Computed values

At the r2SCAN meta-GGA level, SmPtSi [I41md] shows a density of 9.94 g/cm³, an energy above competing phases of -57 meV/atom and a states at Fermi level of 0.62 per eV per atom.
According to r2SCAN meta-GGA, cubic CuPd5S8 [F-43m] has a density of 5.66 g/cm³, an energy above competing phases of 65 meV/atom, a cohesive energy of 3.76 eV/atom and a states at Fermi level of 0.47 per eV per atom.
At the r2SCAN meta-GGA level, cubic Hf8N7 [Fm-3m] shows a density of 13.70 g/cm³, a cohesive energy of 7.40 eV/atom and a states at Fermi level of 0.382 per eV per atom.
At the r2SCAN+rVV10 level, tetragonal Cd5OS4 [I-4] shows a density of 5.13 g/cm³, an energy above competing phases of 43 meV/atom and a cohesive energy of 3.01 eV/atom.
At the r2SCAN meta-GGA level, cubic Sc32CuSb31 [Im-3m] shows a density of 5.82 g/cm³, an energy above competing phases of 433 meV/atom, a cohesive energy of 3.97 eV/atom and a states at Fermi level of 1.00 per eV per atom.
At the r2SCAN meta-GGA level, cubic Cu2HfGa [Fm-3m] shows a density of 10.81 g/cm³, an energy above competing phases of 69 meV/atom, a cohesive energy of 4.55 eV/atom and a states at Fermi level of 0.27 per eV per atom.
According to r2SCAN0, monoclinic Cs24LaPr7O24 [Cm] has a density of 4.91 g/cm³ and an energy above competing phases of 68 meV/atom.
According to r2SCAN meta-GGA, Hf2TiN3 [I4/mmm] has a density of 11.21 g/cm³, an energy above competing phases of 31 meV/atom, a cohesive energy of 7.19 eV/atom and a states at Fermi level of 0.34 per eV per atom.
According to r2SCAN+rVV10, monoclinic C3O2S2F4 [P21/c] has a density of 2.16 g/cm³, an energy above competing phases of 178 meV/atom and a cohesive energy of 4.63 eV/atom.
At the r2SCAN+rVV10 level, rhombohedral MnReF6 [R-3] shows a density of 5.64 g/cm³, an energy above competing phases of -54 meV/atom and a cohesive energy of 4.67 eV/atom.
According to r2SCAN meta-GGA, Rh5Pt4 [I4/mmm] has a density of 16.48 g/cm³, an energy above competing phases of 4 meV/atom, a cohesive energy of 5.55 eV/atom and a states at Fermi level of 1.63 per eV per atom.
At the revTPSS level, Cu3Au-type MgPt3 shows a density of 16.92 g/cm³ and a states at Fermi level of 0.91 per eV per atom.
At the r2SCAN meta-GGA level, rhombohedral Li2Ta4O11 [R-3c] shows a density of 7.43 g/cm³, an energy above competing phases of 31 meV/atom and a cohesive energy of 6.88 eV/atom.
At the r2SCAN meta-GGA level, tetragonal Dy4Se7 [P-4m2] shows a density of 7.59 g/cm³, an energy above competing phases of 48 meV/atom and a states at Fermi level of 0.09 per eV per atom.
According to r2SCAN meta-GGA, YSeF [P63/mmc] has a density of 4.83 g/cm³, an energy above competing phases of 39 meV/atom and a cohesive energy of 5.68 eV/atom.
At the r2SCAN+D4 level, CdI2-type HfSe2 shows a density of 7.24 g/cm³ and an energy above competing phases of -222 meV/atom. In the lab, HfSe2 (P-3m1) shows a density of 7.46 g/cm³.
At the r2SCAN+rVV10 level, orthorhombic MgCd3S4 [Pmn21] shows a density of 4.17 g/cm³, an energy above competing phases of 13 meV/atom and a cohesive energy of 3.27 eV/atom.
At the r2SCAN meta-GGA level, monoclinic Nd5NiS4 [C2/m] shows a density of 6.27 g/cm³, an energy above competing phases of 23 meV/atom and a states at Fermi level of 0.51 per eV per atom.
At the r2SCAN+U level, NaFe3O5 [Pnnm] shows a density of 4.61 g/cm³ and an energy above competing phases of 17 meV/atom.
At the r2SCAN+U level, Zr7SnMo8O32 [I-4] shows a density of 6.67 g/cm³ and an energy above competing phases of 54 meV/atom.
At the r2SCAN meta-GGA level, orthorhombic VFeB [Pnma] shows a density of 6.75 g/cm³, an energy above competing phases of 114 meV/atom, a cohesive energy of 5.67 eV/atom and a states at Fermi level of 0.38 per eV per atom.
According to r2SCAN meta-GGA, ZnInAsSe [R3m] has a density of 5.37 g/cm³, an energy above competing phases of 48 meV/atom and a cohesive energy of 2.89 eV/atom.
According to r2SCAN meta-GGA, AgZn2O(BO3) [P21/c] has a density of 4.71 g/cm³, an energy above competing phases of 74 meV/atom and a cohesive energy of 4.49 eV/atom.
At the r2SCAN meta-GGA level, TiV3N4 [Pm-3m] shows a density of 5.84 g/cm³, an energy above competing phases of 70 meV/atom, a cohesive energy of 6.16 eV/atom and a states at Fermi level of 0.49 per eV per atom.
At the r2SCAN+rVV10 level, BaPo [Fm-3m] shows a density of 6.30 g/cm³, an energy above competing phases of -278 meV/atom and a cohesive energy of 4.20 eV/atom. Measurements on it find a density of 6.3 g/cm³ (halite type).
According to r2SCAN meta-GGA, orthorhombic SrLaGaO4 [P212121] has a density of 5.76 g/cm³, an energy above competing phases of 6 meV/atom and a cohesive energy of 5.81 eV/atom. When SrLaGaO4 (K2NiF4 type, I4/mmm) is measured, the density is 6.388 g/cm³.
At the r2SCAN meta-GGA level, CuGa14AlO24 [P1] shows a density of 5.79 g/cm³, an energy above competing phases of 12 meV/atom and a cohesive energy of 4.95 eV/atom.
At the r2SCAN meta-GGA level, Gd3Ni6Ga2 [Im-3m] shows a density of 9.13 g/cm³, an energy above competing phases of -11 meV/atom, a cohesive energy of 4.63 eV/atom and a states at Fermi level of 0.37 per eV per atom.
At the r2SCAN meta-GGA level, tetragonal SrCaO2 [P4/mmm] shows a density of 4.25 g/cm³, an energy above competing phases of 54 meV/atom and a cohesive energy of 5.43 eV/atom.
At the r2SCAN meta-GGA level, tetragonal Co2O(AsO4) [I41/amd] shows a density of 4.87 g/cm³, an energy above competing phases of 98 meV/atom, a cohesive energy of 4.55 eV/atom and a states at Fermi level of 0.16 per eV per atom.
At the r2SCAN+rVV10 level, triclinic Ag(C4H6N2S)(NO3) [P-1] shows a density of 2.51 g/cm³, an energy above competing phases of 458 meV/atom and a cohesive energy of 4.24 eV/atom.
According to r2SCAN+rVV10, rhombohedral Ag2CdIn2Sn [R3m] has a density of 7.96 g/cm³, an energy above competing phases of 52 meV/atom, a cohesive energy of 2.74 eV/atom and a states at Fermi level of 0.30 per eV per atom.